Simulation summary

RuAl (space group Pm-3m) (0.2 at% Ru above stoichiometry) was studied in RPBE + transition-state theory with r²SCAN vibrations (remark: the same calculation in r2SCAN missed its lab check on diffusion in compounds; uses lower magnetic states in which it wasn't relaxed; a lower path may exist), where its Ea of the net-transport (non-tracer) diffusivity of Ru at 300 °C equals 3.90 eV, its log10 of the mass-transport (non-tracer) diffusion coefficient of Ru in cm²/s at 100 °C equals -52.6, its log10 of the mass-transport (non-tracer) diffusion coefficient of Ru in cm²/s at 300 °C equals -34.2 and its log10 of the mass-transport (non-tracer) diffusion coefficient of Ru in cm²/s at 400 °C equals -29.1.